Calculated properties

CsBaHgBi [F-43m] was studied in PET-MAD-S 1.6 (machine-learned potential), where its ΔHf equals -0.69 eV per atom.